CaCr(PO4)2 [C2/m] by r2SCAN => net spin moment 0.0 μB/atom
calcium cobalt phosphide (Ca2Co12P7) [P-6, no. 174] by r2SCAN => net spin moment 0.4 μB/atom
SrFe3O(PO4)3 [P21/m] by r2SCAN+U => net spin moment 0.2 μB/atom
AmSe2I2 [P-1, no. 2] by r2SCAN+rVV10 => net spin moment 0.0 μB/atom
manganese bismuth telluride (Bi2MnTe4) [R-3m, no. 166] by r2SCAN+rVV10 => net spin moment 0.0 μB/atom
Ba3SiF [C2/m, no. 12] by r2SCAN+rVV10 => net spin moment 0.2 μB/atom
calcium gold nitride (Ca6AuN) [C2/m, no. 12] by r2SCAN+rVV10 => net spin moment 0.1 μB/atom
OsBr2Cl6 [P21/c, no. 14] by r2SCAN+rVV10 => net spin moment 0.0 μB/atom